Compound; System; Method; Remark; Stable charge state across the a-In2O3 band gap [e]
an O vacancy near the interface of amorphous HfO2 on amorphous In2O3; 6.5 Å into the amorphous In2O3 from interface 2, at a site bonded to 4 In; HISS; "one site in one model; shallow levels aren't counted; a lower structure may be missing"; 2